Simulation summary

Ni2MoSe5 [P3m1] was studied in r2SCAN+rVV10, where its enthalpy of formation equals -0.46 eV atom⁻¹.